- V_O in TiN(001)/m-HfO<sub>2</sub>(010)/TiN(001) with 7.5 additional O/nm², 9.2 Å from the electrode's outer plane at interface 2, in the monoclinic HfO2, at a site bonded to 3 Hf, 9.4×10¹³ per cm²: DFT-r2SCAN (remark: one site in one model; not checked against measurements) formation energy with E<sub>F</sub> at the electrode Fermi level, relative to O<sub>2</sub> molecules 6.20 eV, ΔE for O scavenging from this site into an inner N site of the electrode, displaced N towards or into the interface (negative if favourable) 5.50 eV, E<sub>scav</sub>(O), this site → pre-existing V_N in the electrode (negative = exothermic) 1.01 eV, relocation energy of oxygen from this site to the nearest interface (negative if favorable) 3.89 eV